Al(acac)(CH3) adsorbed on Al/Ni-terminated NiAl(110), acac: acetylacetonate / rev-vdW-DF2 / shortest Al–Ni bond length between adsorbate and surface 2.43 Å / shortest bond between an Al atom of the adsorbate and an Al atom of the surface 3.13 Å / length of the Al–C bond in the adsorbed state 1.97 Å / max. C-C bond length (adsorbate) 1.49 Å / max. Al-O bond length (adsorbate) 1.86 Å / max. C-O bond length (adsorbate) 1.30 Å